Computed values

Q: What does LAK with a full core hole on r²SCAN geometries give for a hydroxyl's O at interstitial H (charge +1) in a-InGaZnO (In:Ga:Zn = 1:1:2) (remark: such values missed their lab check; a learned potential made the glass; some sites include a lasting rearrangement of the glass)?
A: The average shift in the center of gravity of the O K-edge absorption relative to the same atom without the defect (3 sites with 1 In and 1 Ga nearest neighbors) is 0.87 eV, the O K-edge XAS centroid shift versus the same atom in the defect-free cell, averaged over 3 sites with 1 In, 1 Ga and 1 Zn neighbours is 1.07 eV, the average shift in the center of gravity of the O K-edge absorption relative to the same atom without the defect (9 sites with 1 In and 2 Zn nearest neighbors) is 0.90 eV and the mean O K-edge center-of-mass shift with respect to the defect-free structure at the same site, 3 sites bonded to 3 Zn is 0.93 eV.

Q: What does LAK with a full core hole on r²SCAN geometries give for a hydroxyl's O at interstitial H (charge +1) in amorphous In-Ga oxide (In:Ga = 1:1) (remark: such values missed their lab check; a learned potential made the glass; some sites include a lasting rearrangement of the glass)?
A: The change in centroid energy of an atom's O K-edge absorption on introducing the defect, average of 32 sites is 1.04 eV, the ΔE_centroid (O K-edge XAS, same atom with defect minus without, min over 32 sites) is 0.62 eV, the change in centroid energy of an atom's O K-edge absorption on introducing the defect, highest of 32 sites is 1.39 eV, the standard deviation (1σ) of the O K-edge absorption centroid shift over 32 sites is 0.21 eV, the mean O K-edge center-of-mass shift with respect to the defect-free structure at the same site, 5 sites bonded to 2 In is 0.93 eV and the average shift in the center of gravity of the O K-edge absorption relative to the same atom without the defect (9 sites with 2 In and 1 Ga nearest neighbors) is 1.01 eV.

Q: What does r²SCAN with half a core hole give for a hydroxyl's O at interstitial H (charge +1) in low-density non-crystalline InGaZnO₄ (mass density 4.75 g/cm³) (remark: such values missed their lab check; a learned potential made the glass; some sites aren't minima in HSE06; some sites include a lasting rearrangement of the glass)?
A: The average shift in the center of gravity of the O K-edge absorption relative to the same atom without the defect (3 sites with 2 In and 1 Ga nearest neighbors) is 1.48 eV, the mean O K-edge center-of-mass shift with respect to the defect-free structure at the same site, 3 sites bonded to 3 In is 1.51 eV, the average shift in the center of gravity of the O K-edge absorption relative to the same atom without the defect (3 sites with 1 In and 1 Ga nearest neighbors) is 1.44 eV, the O K-edge XAS centroid shift versus the same atom in the defect-free cell, averaged over 4 sites with 1 In, 1 Ga and 1 Zn neighbours is 1.26 eV and the average shift in the center of gravity of the O K-edge absorption relative to the same atom without the defect (7 sites with 1 In and 2 Zn nearest neighbors) is 1.34 eV.

Q: What does r²SCAN with half a core hole give for the O atom (of those within 4 Å) whose 1s level changes most at an O vacancy (charge +2) in amorphous In-Zn-O with In:Zn = 5:1 (remark: such values missed their lab check; a learned potential made the glass; some sites aren't minima in HSE06; some sites include a lasting rearrangement of the glass)?
A: The average shift in the center of gravity of the O K-edge absorption relative to the same atom without the defect (8 sites with 3 In and 1 Zn nearest neighbors) is -0.24 eV and the mean O K-edge center-of-mass shift with respect to the defect-free structure at the same site, 13 sites bonded to 4 In is -0.21 eV.